{"compound": "Al1 Co2 Ge1", "space_group": "Fm-3m, cubic", "system": "Ga substitutional on Al (Ga_Al), substitution level 1/8", "method": "HSE06", "remark": "doubtful: it includes the strain energy of another functional's geometry", "substitution energy [eV]": 0.9}
{"compound": "Ga2 La5", "space_group": "Ibam, orthorhombic", "system": "(010) surface plane, 15.0-Å-thick slab", "method": "HSE06", "DOS within ~0.2 eV of EF [states/eV per atom]": 0.979}
{"compound": "ordered Mg0.75Hg0.25Se", "space_group": "Pmn21, orthorhombic", "system": "Au substitutional on Hg (Au_Hg), substitution level 1/4", "method": "r2SCAN", "M_tot per cell [μ_B]": 1, "largest on-site spin moment [μ_B]": 0.268}
{"compound": "As1 Sc1 Y1", "space_group": "P4/nmm, tetragonal", "method": "r2SCAN", "average volume per atom [A^3/atom]": 22}
{"compound": "Ag1 Au3 Cs4", "space_group": "Pmm2, orthorhombic", "system": "neutral Au-site vacancy (V_Au) (site 3 of 3), pure-element reservoirs, 32-atom supercell", "method": "SevenNet-l3i5+D3(BJ) (machine-learned potential)", "remark": "doubtful: it relaxed to a cell whose proportions differ from the given one's by over 8%", "E_form [eV]": 0.5}
{"compound": "Ag3 Ti1 Zn12", "space_group": "P4/mmm, tetragonal", "system": "neutral Zn-site vacancy (V_Zn) (site 1 of 5), supercell of 32 atoms", "method": "PBEsol", "DOS within ~0.4 eV of EF [states/eV per atom]": 0.344}
{"compound": "Cd1 Pb3 S5 Sn1", "space_group": "R3m, rhombohedral", "method": "PBEsol", "remark": "doubtful: the gap is so narrow that the bands may be inverted", "reciprocal of the direction-averaged inverse hole effective mass [m_e]": 0.207}
{"compound": "Se1 Si1 Y2", "space_group": "I41/amd, tetragonal", "system": "(110) surface plane, 8.1-Å-thick slab", "method": "HSE06", "remark": "doubtful: it includes the strain energy of another functional's geometry", "specific surface energy [J m-2]": 1.3}